Calculated properties

- Nb₄GePN₂ in P6̄m2: HISS calculated VBM–CBM gap 0.00 eV